Simulation summary

Task: estimate the PET-OMAD-S (machine-learned potential) result for a sheet of Ge2PBr (-2% biaxial strain in its plane).
Answer: lowest optical phonon at the zone centre (negative if imaginary) 44.97 cm⁻¹